Computed values

compound	system	theory	remark	separation between the Si under attack and the incoming molecule's Br [angstrom]
amorphous Si36F8O68 representing fluorosilicate glass (SiOF) with 7 at.% F	reaction Si-F + HBr → Si-Br + HF of one molecule with one Si-F bond, at one 1.58 Å bond picked as typical, with the attacked Si bonded to F at 1.58, O at 1.60, O at 1.62 and O at 1.62 Å, and the leaving F to 1 Si, in the product	r²SCAN+rVV10	the glass is a bond-switching model	2.18